Calculated properties

1. ordered WSe1.75Te0.25 [Pm, No. 6], neutral Se vacancy (V_Se) (site 4 of 7), 24-atom cell, from the pure elements: PBE+D3(BJ) energy of formation 3.32 eV
2. Hf2GeSiO8 [I-4, No. 82], neutral O vacancy (V_O) (next to 1 Ge), 24-atom cell, from the pure elements: RPBE (remark: doubtful: it includes the strain energy of another functional's geometry) energy of formation 3.10 eV
3. Ag10SbPS8 [Cm, No. 8], neutral Ag vacancy (V_Ag) (site 3 of 6), 40-atom cell, from the pure elements: r2SCAN+D3(BJ)-ATM (remark: doubtful: it includes the strain energy of another functional's geometry) energy of formation 0.60 eV
4. InGaAl2Se6 [R3], neutral H interstitial, 30-atom cell, from the pure elements: GGA-PBEsol energy of formation 1.11 eV
5. β-zirconium monosilicide, neutral Zr vacancy (V_Zr), 24-atom cell, Zr-rich: GGA-PBE energy of formation 3.80 eV
6. Al5PAs3Sb [R3m, No. 160], neutral Sb on the P site (Sb_P), 40-atom cell, from the pure elements: PET-OMat-S (machine-learned potential) energy of formation 1.00 eV
7. 2H-molybdenum disulfide, neutral interstitial Mo (Mo_i), 24-atom cell, S-rich: MACE-MPA-0 (machine-learned potential) (remark: doubtful: it includes the strain energy of another functional's geometry) energy of formation 3.41 eV
8. InGa3Se2S2 [P3m1, No. 156], neutral Se vacancy (V_Se) (next to 3 In), 32-atom cell, from the pure elements: PBE+D3(BJ) energy of formation 1.50 eV
9. MgCd5S3Se3 [Pm, No. 6], neutral S vacancy (V_S) (site 3 of 3), 24-atom cell, from the pure elements: PET-OMat-S (machine-learned potential) energy of formation 2.69 eV
10. SrMgSe2 (strontium magnesium selenide) [R-3m, No. 166], neutral Mg vacancy (V_Mg), under -1.5% of biaxial strain in the (0001) plane ({111} on the underlying cubic axes), 28-atom cell, from the pure elements: SevenNet-0 (machine-learned potential) energy of formation 4.07 eV
11. cesium calcium hydride (CsCaH3) [R-3m, No. 166], neutral Cs vacancy (V_Cs), under -1% of biaxial strain in the (111) plane (on the ordered crystal's own axes), 45-atom cell, from the pure elements: GGA-PBE (remark: doubtful: it includes the strain energy of another functional's geometry) energy of formation 3.33 eV
12. Ge3Si [P63mc], neutral Ge vacancy (next to 1 Ge and 3 Si), 32-atom cell, Ge-rich: PET-OMat-S (machine-learned potential) energy of formation 2.44 eV
13. ZrScHg6 intermetallic [P-6m2, No. 187], neutral Zr on the Hg site (Zr_Hg) (site 1 of 2), 24-atom cell, from the pure elements: SevenNet-0 (machine-learned potential) energy of formation -0.15 eV
14. SnPtS2Te2 [Cm, No. 8], neutral Sn on the Te site (Sn_Te) (site 1 of 3), 24-atom cell, from the pure elements: GGA-PBEsol energy of formation 0.25 eV
15. costibite cobalt antimony sulfide [Pmn2_1, No. 31], neutral S on the Co site (S_Co), 24-atom cell, from the pure elements: GGA-PBE (remark: doubtful: it includes the strain energy of another functional's geometry) energy of formation 3.10 eV
16. ZrTa2C3 [P-3m1], neutral Zr vacancy, 24-atom cell, from the pure elements: PET-MAD-S 1.6 (machine-learned potential) energy of formation 6.25 eV